Computed values

With hybrid DFT (HSE06), we obtain for a cesium-for-barium substitution in ordered LiBa0.5Ca0.5P [P-3m1] (site fraction 1/4) a computed widest gap near the Fermi level of 1.470 eV and a computed gap between filled and empty levels of 0.000 eV.
Calculations on the (1 0 0) face of FeB [Cmcm] (4.2 Å thick film) with DFT (PBEsol) yield a density of states within about 0.2 eV of the Fermi level of 0.774 states/eV per atom, a spin polarisation near the Fermi level of -40.96 % and a largest spin moment on one atom of 1.774 μB.
Calculations on CaNiPd3Ga6 [P-6m2] with PET-OMat-S (machine-learned potential) yield a shear modulus (Hill average) of 23.78 GPa, a Young's modulus (Hill average) of 65.96 GPa, an elastic constant C11 of 121.0 GPa, an elastic constant C12 of 82.74 GPa, an elastic constant C13 of 87.25 GPa and an elastic constant C33 of 116.4 GPa.
With DFT (PBEsol), we obtain for the (1 0 0) face of Nb2S [C2/m] (20.4 Å thick film) a work function of 3.99 eV.
With DFT (PBEsol), we obtain for a scandium-for-zirconium substitution in ZrCuGe [Pnma] (site fraction 1/8) a substitution energy of -0.03 eV.
Calculations on Y substituting for Ta in 1T-TaS2 [P-3m1] (1 in 9) with r2SCAN+rVV10 yield a substitution energy of -1.63 eV.
With TASK, we obtain for Zn2HfO4 [Pbam] a mean electron effective mass of 0.37 m_e.
Calculations on the (1 0 0) face of CuIn2AsSe2 [I-4m2] (8.4 Å thick film) with r2SCAN+D4 yield a computed band gap of 0.34 eV.
Calculations on the (001) surface of VGe [P213] (7.2 Å film) with DFT (PBEsol) yield a surface energy of 1.85 J/m2.
Calculations on neutral helium at an interstitial site in ordered Mg0.625Zn0.375 [P63/mcm] (32-atom simulation cell) with DFT (r2SCAN) yield a density of states within about 0.4 eV of the Fermi level of 0.311 states/eV per atom.
Calculations on neutral interstitial aluminum in InAlS3 [C2/m] (30-atom simulation cell) with r2SCAN+D3(BJ) yield a largest shift of a host atom of 1.090 Å.
Calculations on WCrFeAl [F-43m] with DFT (PBEsol) (remark: without LO-TO splitting) yield a highest zone-center phonon frequency of 355 cm-1.
With HISS, we obtain for MnAuO3 [P21/m] (remark: not the ground state) a largest spin moment on one atom of 3.490 μB.
Calculations on the (0 0 1) face of NiTi2O5 [Cmcm] (9.8 Å thick film) with hybrid DFT (HSE06) yield an ionization energy of 6.52 eV.
Calculations on a substitutional sulfur dopant in rhombohedral graphite (C) [R-3m] (site fraction 1/64) with DFT (LDA) (remark: doubtful: it includes the strain energy of another functional's geometry) yield a substitution energy of 3.57 eV.
Calculations on the (0001) face of Sc4Ir2Rh [R-3m] (7.3 Å thick film) with HSE12s (remark: doubtful: it includes the strain energy of another functional's geometry) yield a surface energy of 1.19 J/m2.
With PBEsol+DMFT, we obtain for Cd substituting for In in Cr2InSe4 [I41/amd] (1 in 4) a largest lasting moment of a d shell in the paramagnet of 3.447 μB and a largest instantaneous moment of a d shell of 3.639 μB.
Calculations on an indium-for-cadmium substitution in ordered Cd0.5Zn0.5Se0.5Te0.5 [Pmm2] (12.5% In doping) with DFT (r2SCAN) yield a lattice constant a of 4.291 Å, a lattice constant b of 4.369 Å, a lattice constant c of 6.183 Å, a mean distance from the doped site to its 4 nearest neighbours of 2.798 Å and a change in volume per atom of 1.173 %.
Calculations on Al substituting for Ta in Ba3SrTa2O9 [P-3m1] (1 in 4) with DFT (PBEsol) yield a net spin moment of the cell of 2 μB and a largest spin moment on one atom of 0.481 μB.
Calculations on HoAuPb [F-43m] with PBEsol+SOC yield a net magnetic moment of 1.18 μB/atom.
With DFT (r2SCAN), we obtain for Ta7Nb5 [Cmmm] a lattice constant a of 6.618 Å, a lattice constant b of 19.81 Å and a lattice constant c of 3.304 Å.
Calculations on AlCo7Si8 [P1] (short dopant–dopant distance) with hybrid DFT (HSE06) yield a computed gap between filled and empty levels of 0.000 eV.
Calculations on NaCrF6 [R-3] with DFT (PBEsol) yield a density of states within about 0.4 eV of the Fermi level of 0.520 states/eV per atom, a spin polarisation near the Fermi level of 99.53 % and a largest spin moment on one atom of 0.869 μB.
Calculations on the (001) surface of MoAl2 [Cmcm] (7.3 Å film) with DFT (PBEsol) yield a surface energy of 2.40 J/m2.
Calculations on the (0 1 0) face of TiCoNi2Al2 [Cmmm] (6.2 Å thick film) with hybrid DFT (HSE06) (remark: doubtful: it includes the strain energy of another functional's geometry) yield a surface energy of 1.56 J/m2.
With r2SCAN+rVV10, we obtain for the (11-20) face of Ti3MoC4 [R-3m] (7.6 Å thick film) a density of states within about 0.2 eV of the Fermi level of 0.348 states/eV per atom.
Calculations on a neutral lanthanum antisite on the strontium site in SrLa2Ag [P4mm] (32-atom supercell, referenced to the pure elements) with PET-OMat-S (machine-learned potential) yield a formation energy of 0.15 eV.
Calculations on Li substituting for Na (site 1 of 2) in Na2MnSiO4 [Pc] (1 in 8) with PBEsol+DMFT yield a largest lasting moment of a d shell in the paramagnet of 4.833 μB and a largest instantaneous moment of a d shell of 4.850 μB.
With DFT (r2SCAN), we obtain for a neutral Pt vacancy (site 1 of 5) in VPt12Au3 [P4/mmm] (32-atom cell, from the pure elements) a formation energy of 1.30 eV.
Calculations on Cs4FeO3 [P-1] with DFT (LDA) yield a largest spin moment on one atom of 3.392 μB.
With GW (G₀W₀@r2SCAN), we obtain for Li5AuO4 [C2/m] a computed widest gap near the Fermi level of 4.764 eV and a computed gap between filled and empty levels of 4.764 eV.
Calculations on the (11-20) face of TaNb2VN4 [P3m1] (5.8 Å thick film) with DFT (PBEsol) yield a surface energy of 3.14 J/m2.